| compound | symmetry | case | functional | remark | result |
|---|---|---|---|---|---|
| ZrN | Fm-3m | shear displacement of 1/2[110] across the (001) slip plane | PBEsol on r2SCAN geometries | not checked against measurements | γus (normal relaxation only) 2612 mJ/m² |
| GaN | P63mc | shear displacement of 1/3[-12-10] across the (10-10) slip plane, slip plane between atomic planes 1.84 Å apart, p = 10×10²⁰ cm⁻³ | LDA on r2SCAN geometries | not checked against measurements | γus (normal relaxation only) 2460 mJ/m² |
| GaSb | F-43m | shear displacement of 1/6[11-2] across the (111) slip plane, glide set, ε∥ = −2% (biaxial, in the slip plane, tension positive) | PBEsol on r2SCAN geometries | not checked against measurements | γus (normal relaxation only) 1114 mJ/m²; γ-surface energy at the full slip vector, atoms relaxed only perpendicular to the slip plane 42.9 mJ/m² |
| SnAu | P63/mmc | shear displacement of 1/3[11-20] across the (0001) slip plane, interplanar spacing 1.40 Å at the slip plane | RPBE on r2SCAN geometries | not checked against measurements | γus (normal relaxation only) 434 mJ/m² |
| TiN | Fm-3m | shear displacement of 1/2[110] across the (001) slip plane | LDA on r2SCAN geometries | not checked against measurements | γus (normal relaxation only) 2722 mJ/m² |
| InAs | F-43m | slip by 1/2[110] on (001), between atomic planes 1.53 Å apart | PBEsol on r2SCAN geometries | not checked against measurements | γus (normal relaxation only) 1366 mJ/m² |
| BeSe | F-43m | shear displacement of 1/2[1-10] across the (111) slip plane, slip between the closely spaced atomic planes (glide set) | LDA on r2SCAN geometries | not checked against measurements | γus (normal relaxation only) 3554 mJ/m² |
| IrAl | Pm-3m | slip by 1/2[1-11] on (110), under 3% tensile strain along the plane's normal, counting the work against that constant stress | DFT (r2SCAN) | not checked against measurements; the energy rises all the way to the end | γus (normal relaxation only) 1014 mJ/m²; u_max/u_slip on the γ-line, with relaxation only perpendicular to the slip plane 1 |
| Ge | Fd-3m | shear displacement of 1/6[11-2] across the (111) slip plane, twinning-type slip in the glide set, adjacent to an intrinsic stacking fault | HSE06 on r2SCAN geometries | not checked against measurements; the cell has little or no gap | unstable stacking energy measured from the perfect lattice, with relaxation only perpendicular to the slip plane 1751 mJ/m²; total fault energy after complete slip with respect to the perfect lattice (normal relaxation only) 55.3 mJ/m² |
| RuSi | Pm-3m | slip by [001] on (110) | LDA on r2SCAN geometries | not checked against measurements | γus (normal relaxation only) 1417 mJ/m² |
| BeO | P63mc | shear displacement of 1/3[-12-10] across the (10-10) slip plane, glide-plane interlayer distance 1.55 Å, biaxially compressed by 2% parallel to the slip plane | DFT (r2SCAN) | not checked against measurements | γ_usf, relaxed parallel as well as perpendicular to the slip plane 2482 mJ/m²; fractional slip displacement at the energy maximum, with lateral as well as normal relaxation 0.5 |
| InSb | F-43m | shear displacement of 1/6[11-2] across the (111) slip plane, glide set, ε∥ = −2% (biaxial, in the slip plane, tension positive) | LDA on r2SCAN geometries | not checked against measurements | γus (normal relaxation only) 992 mJ/m²; γ-surface energy at the full slip vector, atoms relaxed only perpendicular to the slip plane 34.1 mJ/m² |